Calculated properties

Formula & Theory & Remark & Thermochemical threshold at 0 K [eV] \\
\hline
the gas-phase dissociative electron attachment e⁻ + ZrF3Cl → ZrF3⁻ + Cl & ωB97M-V//ωB97X-D3(BJ) & not checked against measurements & 4.08 \\
the gas-phase dissociative ionization e⁻ + TaF2Cl3 → TaFCl3⁺ + F + 2 e⁻ & r2SCAN-D4//ωB97X-D3(BJ) & not checked against measurements & 12.84 \\
gas-phase dissociative ionization e⁻ + InH2(NEt2) → InH(NEt2) + H⁺ + 2 e⁻ & CCSD(T)//ωB97X-D3(BJ) & not checked against measurements & 16.64 \\
gas-phase dissociative ionization e⁻ + SnCl2(PMe3) → SnCl(PMe3) + Cl⁺ + 2 e⁻ & PBE0-D3(BJ)//ωB97X-D3(BJ) & not checked against measurements & 16.96 \\
gas-phase dissociative ionization e⁻ + Si(OEt)3 → Si(OEt)2⁺ + OEt + 2 e⁻ & r2SCAN-D4//ωB97X-D3(BJ) & not checked against measurements; a structure keeps a stray imaginary mode & 10.88 \\
gas-phase reaction e + MoBr(CO)2 → CO⁺ + MoBr(CO) + 2e & CCSD(T)//ωB97X-D3(BJ) & not checked against measurements; a ground state's spin is unsure & 15.22 \\
gas-phase dissociative ionization e⁻ + Ti(NMe2)(OH) → Ti(OH)⁺ + NMe2 + 2 e⁻ & r2SCAN-D4//ωB97X-D3(BJ) & not checked against measurements; an electronic state is unsure & 9.96 \\
the gas-phase dissociative ionization e⁻ + AlH(SH) → Al(SH) + H⁺ + 2 e⁻ & CCSD(T)//ωB97X-D3(BJ) & not checked against measurements & 15.36 \\